r2SCAN+rVV10 predicts that tetragonal ZnSnP2(100) on a tetragonal ZnSiAs2(100) substrate, lattice match 3 has an interface dipole Δ of -0.91 eV.

r2SCAN+rVV10 gives body-centered tetragonal In(110) on a trigonal SiO2(01-11) substrate an interface dipole Δ of -0.31 eV.